{"formula": "β-Si3N4(0001) surface terminated with 6.0 NH2 and 6.0 NH per nm²", "case": "band of the bend of NH bonded to Mo and Si (mixed with the Mo-N stretch of N bonded to C and Mo; one mode per cell) at the reacting site after the step N-H* + Mo(NtBu)2(NMe2)2 → N-Mo(NtBu)2(NMe2)* + HNMe2, 1.5 nm² supercell", "xc": "DFT (PBEsol)", "remark": "not checked against measurements; the product may have lower forms", "IR intensity per cell with the field normal to the surface [km/mol]": 53}
{"formula": "α-cristobalite SiO2(101) with 4.9 single silanols per nm²", "case": "band of the skeletal bend at C bonded to three C and O (mixed with the skeletal bend at Hf bonded to two Cl and three O; rock of CH3 bonded to C; one mode per cell) at the reacting site after the step O-HfCl3* + tBuOH → O-HfCl2(OtBu)* + HCl (earlier: HfCl4 binds at O-H and loses Cl as HCl), 1.6 nm² cell", "xc": "r2SCAN+rVV10", "remark": "not checked against measurements; the product may have lower forms", "IR intensity per cell with the field normal to the surface [km/mol]": 1.0}
{"formula": "clean Si(001)-2×1", "case": "band of the scissor of GeH2 bonded to two Ge (mixed with the scissor of GeH2 bonded to Ge; one mode per cell) at the reacting site after the step Ge2H6(g) → Ge2H5* + H* (at neighbouring atoms of two dimers in one row (bare Si and bare Ge)), 2.4 nm² cell", "xc": "rev-vdW-DF2", "remark": "not checked against measurements; the product may have lower forms", "IR intensity per cell with the field normal to the surface [km/mol]": 41}
{"formula": "hydroxylated α-Al2O3(0001) surface with 15.3 bridging OH groups per nm²", "case": "band of the bend of OH bonded to two Al (the highest in wavenumber of 4 such; one mode per cell) at the reacting site after the step O-SiMe3* + ZnEt2 → O-ZnEt* + SiMe3Et (earlier: SiMe3(NMe2) binds at O-H and loses NMe2 as HNMe2), 1.4 nm² supercell", "xc": "DFT (PBEsol)", "remark": "not checked against measurements; another conformer than in r2SCAN+rVV10; the product may have lower forms; rough, from few k-points", "IIR per cell (in-plane, x + y) [km/mol]": 22}
{"formula": "Ir(111) with no preadsorbed species", "case": "band of the in-plane vibration of H bonded to three Ir (the higher in wavenumber of 2 such; one mode per cell) at the reacting site after the step Ru(EtCp)2 → C14H17Ru* + H* (Ru(EtCp)2 dissociates at a C-H bond of an ethyl's CH3), 1.0 nm² supercell", "xc": "rev-vdW-DF2", "remark": "not checked against measurements; the product may have lower forms", "IR intensity per cell with the field normal to the surface [km/mol]": 0.0}
{"formula": "a-InGaZnO4 with 6.9 surface OH sites per nm²", "case": "band of the bend of OH bonded to two Zn (the lower in wavenumber of 2 such; one mode per cell) at the reacting site after the step O-H* + SiH3(NiPr2) → O-SiH3* + HNiPr2, 1.2 nm² supercell", "xc": "DFT (PBEsol)", "remark": "not checked against measurements; one small patch, and a learned potential made the glass; the product may have lower forms; less sure, as it couples to atoms that were held; rough, from few k-points", "IIR per cell (in-plane, x + y) [km/mol]": 160}
{"formula": "hydroxylated monoclinic HfO2(-111), with 2.3 terminal OH and 2.3 bridging OH per nm²", "case": "band of the O-H stretch of OH bonded to Hf (one mode per cell) at the reacting site after the step O-H* + O-Hf(OH)3* → (O)2Hf(OH)2* + H2O (earlier: HfCl4 binds at O-H and loses Cl as HCl, then H2O replaces the grafted group's Cl with OH, releasing HCl (three times)), 1.3 nm² cell", "xc": "rev-vdW-DF2", "remark": "not checked against measurements; the product may have lower forms", "IR intensity per cell with the field normal to the surface [km/mol]": 86}